Compound	Space group	System	Method	Mean distance from the Pb site to its 12 nearest neighbours [Å]
Pb2CrSbO6	C2/m	-	PBEsol	2.805
PbZrO3	R-3c	on the lattice of BaZrO3	HSE06	2.975
Pd5Pb	C2/m	-	r2SCAN	2.841